We ran r2SCAN on an O atom (bonded to 4 Zn; 1.95 Å from the defect) at an O vacancy (charge +2; the missing O was bonded to 1 Ga and 2 Zn; nearest metals Zn at 2.1 Å, Zn at 2.1 Å, Ga at 2.5 Å, Zn at 2.9 Å and Zn at 3.3 Å) in amorphous GaZnO_x (Ga/Zn = 1/2) (remark: such values missed their lab check; a learned potential made the glass; includes a lasting rearrangement of the glass) and found that its ¹⁷O C_Q is -1.96 MHz and its electric-field-gradient (EFG) asymmetry η is 0.32.
When an O atom (bonded to 1 In and 3 Zn; 2.70 Å from the defect) at two interstitial H from a split H2 (charge 0; as one H on metal and a hydroxyl; the metals nearest to either H are Zn at 1.7 Å, In at 2.1 Å, Zn at 2.5 Å, Zn at 2.5 Å and In at 2.7 Å) in InGaZnO4 quenched into the amorphous state at 270 K ps⁻¹ is calculated with HSE06 on r2SCAN geometries (remark: such values missed their lab check; a learned potential made the glass), the ¹⁷O C_Q is 2.96 MHz.
We ran LAK on r2SCAN geometries on an O atom (bonded to 2 Ga and 1 Zn; 3.58 Å from the defect) at interstitial H (charge +1; as a hydroxyl; nearest metals Ga at 2.4 Å, Ga at 2.4 Å, Ga at 2.8 Å, Zn at 2.9 Å and Ga at 3.0 Å) in amorphous GaZnO_x (Ga/Zn = 5/1) (remark: such values missed their lab check; a learned potential made the glass) and found that its ¹⁷O C_Q is 3.98 MHz.
When an O atom (bonded to 1 In, 1 Ga and 1 Zn; to 1 In, 1 Ga and 2 Zn without the defect; 2.48 Å from the defect) at an O vacancy holding one H (charge -1; as H on metal; the missing O was bonded to 1 In, 1 Ga and 1 Zn; nearest metals Ga at 1.5 Å, Zn at 1.9 Å, In at 2.0 Å, Zn at 3.4 Å and Zn at 3.7 Å) in amorphous In-Ga-Zn oxide (In:Ga:Zn = 2:1:2) is calculated with r2SCAN (remark: such values missed their lab check; a learned potential made the glass; it may ionize in a larger cell; metals trap two of the electrons, and in HSE06 such forms are almost never as stable as charge +1), the ¹⁷O C_Q is 4.20 MHz and the electric-field-gradient (EFG) asymmetry η is 0.35.